r2SCAN+rVV10 gives an isolated slab with 6 metal-atom layers built from bulk ferroelectric Pca21 HfO₂ in the (010) orientation (uncapped clean surfaces, c-axis polar) (remark: not checked against measurements) a ratio of mid-film to bulk polar displacement along the bulk polar direction of 108 %, a mid-film cation–anion polar displacement (in-plane magnitude) of 0.311 angstrom and a size of the out-of-plane polar shift between the cation and anion sublattices in the middle of the film of 0.000 angstrom.